DFT results

Calculations on Al2BeTe4 (I-4) with PBEsol yield a second-order elastic constant C13 of 26.37 GPa, a second-order elastic constant C33 of 58.18 GPa, a second-order elastic constant C44 of 30.97 GPa, a ν (Hill average) of 0.238, a polycrystalline longitudinal sound velocity of 3.824 km/s and a S-wave velocity of the polycrystalline material of 2.242 km/s.

With PBEsol, we obtain for GaSiO3 (P-31m) a second-order elastic constant C13 of 69.45 GPa, a second-order elastic constant C33 of 208.4 GPa, a second-order elastic constant C44 of 41.33 GPa, a ν (Hill average) of 0.287, a polycrystalline longitudinal sound velocity of 7.659 km/s and a S-wave velocity of the polycrystalline material of 4.186 km/s.

With LDA, we obtain for SrZnO2 (R-3m) a second-order elastic constant C13 of 61.57 GPa, a second-order elastic constant C33 of 216.6 GPa, a second-order elastic constant C44 of 1.90 GPa and a ν (Hill average) of 0.421.

Calculations on Hf2CS (R-3m) with PBEsol yield a second-order elastic constant C13 of 112.3 GPa, a second-order elastic constant C33 of 296.1 GPa, a second-order elastic constant C44 of 118.6 GPa, a directionally averaged bare plasma frequency of 3.611 eV, a ħω_p,ab of 4.249 eV and a product of resistivity and electron mean free path in the ab plane of 15.62 10⁻¹⁶ Ω m².

With PBEsol, we obtain for TaNiCu2 (P4mm) a second-order elastic constant C13 of 181.5 GPa, a second-order elastic constant C33 of 206.0 GPa, a second-order elastic constant C44 of 123.4 GPa, a ν (Hill average) of 0.369, a polycrystalline longitudinal sound velocity of 4.707 km/s and a S-wave velocity of the polycrystalline material of 2.143 km/s.

With SG4, we obtain for InSc2Mg (P4/mmm) a second-order elastic constant C13 of 55.79 GPa, a second-order elastic constant C33 of 83.28 GPa, a second-order elastic constant C44 of 63.27 GPa, a directionally averaged bare plasma frequency of 3.317 eV, a ħω_p,ab of 3.562 eV and a c-axis unscreened plasma energy of 2.764 eV.

Calculations on NaGeP (R3m) with PBEsol yield a second-order elastic constant C13 of 15.80 GPa, a second-order elastic constant C33 of 66.33 GPa, a second-order elastic constant C44 of 15.83 GPa, a ν (Hill average) of 0.235, a polycrystalline longitudinal sound velocity of 4.930 km/s and a S-wave velocity of the polycrystalline material of 2.902 km/s.

With PBEsol, we obtain for ZrHfN (P3m1) a second-order elastic constant C13 of 96.79 GPa, a second-order elastic constant C33 of 331.2 GPa, a second-order elastic constant C44 of 35.47 GPa, a directionally averaged bare plasma frequency of 4.073 eV, a ħω_p,ab of 3.923 eV and a c-axis unscreened plasma energy of 4.357 eV.